Calculated properties

* PBr3Cl14 (space group R3): r2SCAN+D3 V/N 28.1 Å3/atom
* Ni2CuSi (nickel copper silicide) (space group Fm-3m): r²SCAN V/N 10.7 Å3/atom